Simulation summary

Crystal & System & Method & Remark & per-cell infrared absorption intensity for light polarized normal to the surface [km/mol] \\
\hline
(101) surface of α-cristobalite SiO$_{2}$ with 4.9 Q³ silanols/nm² & band of the bend of OH bonded to Hf and Si (one mode per cell) at the reacting site before the step O-HfI3* + H2S → O-HfI2(SH)* + HI (earlier: HfI4 binds at O-H and loses I as HI), in-plane cell area of 1.6 nm² & rev-vdW-DF2 & not checked against measurements & 82 \\